DFT results

## NaNi2In2 (C2/m, No. 12), on the lattice of SrNi2In2
DFT (r2SCAN) results
Debye temperature from elastic wave velocities: 217.0 K

## Al2Se5 (C2/m, No. 12), at 4.5 GPa
M05-2X results
computed minimum direct band gap: 4.332 eV

## Ta2Cr (I4/mmm, No. 139)
HSEsol+SOC results
density of states within about 0.2 eV of the Fermi energy: 0.733 states/eV per atom
⟨v_F⟩: 4.789 10⁵ m/s

## NiO (Fm-3m), spins alternating (001) planes
DFT (r2SCAN) results
largest single-site spin moment (m_max): 1.710 μB
experiment: NiO (rock salt, Fm-3m): ordered moment = 2 μB (for Ni)

## Fe7Co2Al3 (Cm, No. 8)
PET-OMat-S (machine-learned potential) results
remark: without LO-TO splitting
highest optical phonon frequency at Γ: 365 cm^-1

## HfPd2NiGe2 (P-4m2, No. 115)
DFT (LDA) results
remark: doubtful: it includes the strain energy of another functional's geometry
formation energy from the elements: -0.37 eV per atom

## Mg4Bi2N (I4/mmm, No. 139)
PET-OMat-S (machine-learned potential) results
Hill shear modulus: 24.20 GPa
modulus of elasticity (Hill average): 63.74 GPa
C11: 84.57 GPa
C12: 48.93 GPa
C13: 41.07 GPa
C33: 90.72 GPa

## C18H10S4 (P-1, No. 2)
HISS results
computed minimum direct band gap: 1.656 eV
hole effective mass (harmonic mean over directions): 1.574 m₀

## La2PdZnAs2O2 (P-4m2, No. 115)
DFT (r2SCAN) results
formation energy from the elements: -2.07 eV per atom

## WRu8 (I4/mmm, No. 139)
DFT (r2SCAN) results
volume per atom: 13.8 Å^3/atom

## CsNbO3 (P4mm, No. 99)
DFT (PBEsol) results
formation energy from the elements: -2.56 eV per atom

## LaNi2B2C (I4/mmm)
DFT (r2SCAN) results
volume per atom: 11.6 Å^3/atom